DFT results

With spin-polarised G0W0@r2SCAN (with PBEsol+U's spin-orbit coupling added), we obtain for α-Fe2O3 (start: r²SCAN) a r2SCAN+G0W0 band gap with SOC of 2.34 eV, a conduction band edge spin splitting (r2SCAN+G0W0 with SOC) of 0.00 eV and an onset of unoccupied d states measured from the conduction band bottom (G0W0+SOC, r2SCAN starting point) of 0.00 eV.

Calculations on Ba2CrMn2O2P2 (space group I4/mmm) (start: r²SCAN) with spin-polarised G0W0@r2SCAN (with PBEsol+U's spin-orbit coupling added) yield a r2SCAN+G0W0 band gap with SOC of 1.11 eV, a conduction band edge spin splitting (r2SCAN+G0W0 with SOC) of 0.00 eV and an onset of unoccupied d states measured from the conduction band bottom (G0W0+SOC, r2SCAN starting point) of 0.00 eV.